r²SCAN+D3(BJ) gives PoSe2 (space group C2/m, monoclinic) a theoretical density of 6.932 g cm⁻³, an average nearest-neighbor distance ⟨d_NN⟩ of 2.585 Å, a lattice parameter along the a axis of 8.012 Å, a lattice parameter b of 4.052 Å, a cell length c of 5.422 Å and a conventional unit cell angle β of 92.67 deg. r2SCAN gives AlIn4Sb5 (space group R3m, rhombohedral) (remark: without LO-TO splitting) a highest-frequency Γ mode without LO–TO splitting of 311 1/cm. PET-OMAD-S (machine-learned potential) gives RbScTe2 (space group P6_3/mmc, hexagonal) a shear modulus (VRH average) of 18.45 GPa, an E_VRH of 46.32 GPa, a second-order elastic constant C11 of 53.15 GPa, a second-order elastic constant C12 of 19.50 GPa, a second-order elastic constant C13 of 20.40 GPa and a second-order elastic constant C33 of 57.64 GPa. PET-OMat-S (machine-learned potential) gives Ni2V3 (space group I4/mmm, tetragonal) (-1% [001] uniaxial strain) (remark: without LO-TO splitting) a highest-frequency Γ mode without LO–TO splitting of 308 1/cm.